Simulation summary

low-cristobalite SiO2 (101) facet terminated by single silanols at 4.9/nm², N atom (in C10H29N4Ta; bonded to H, 2 C and Ta; donating an H bond to O; one of 2 alike) of reacted Ta(NtBu)(NMe2)3 (turned into C10H29N4Ta (with H2 from the slab, on O)), coverage = 0.61/nm2 by PBEsol ΔSCF on r²SCAN+rVV10 geometries (remark: not checked against measurements; other products may be lower) → core-level N 1s binding-energy shift (relative to N bonded to 2 C and Ta in gaseous Ta(NtBu)(NMe2)3) 2.19 eV